Calculated properties

Ba₃Sc₂O₆ [I4/mmm] / r2SCAN / pressure derivative of the highest mode frequency: 3.2 cm-1/GPa / mode Grüneisen parameter of the highest-frequency phonon: 0.52 / minimum phonon Gruneisen parameter with a low-frequency cutoff of 50 cm-1: 0.35 / B_0: 102 GPa